Within DFT-PBEsol, Ta$_{2}$Te$_{2}$Se [Pm] (remark: doubtful: the cell's symmetry or starting geometry may have kept it from a lower structure) is found to have an energy relative to the composition-weighted average of Ta$_{2}$Se$_{3}$ and Ta$_{2}$Te$_{3}$ in their P21/m forms of 23.81 meV per atom.